Computed values

We ran GGA-PBEsol on orthorhombic Co₂WRu [Pmm2, orthorhombic] (SL with (m, n) = (1, 1)) and found that its mean nearest-neighbour (NN) distance of tungsten for a coordination number of 12 is 2.596 angstrom. When monoclinic Co₄Ir₂WMo [Cm, monoclinic] (SL with (m, n) = (2, 2)) is calculated with r2SCAN meta-GGA, the mean nearest-neighbour (NN) distance of tungsten for a coordination number of 12 is 2.624 angstrom and the mean nearest-neighbour (NN) distance of molybdenum for a coordination number of 12 is 2.625 angstrom.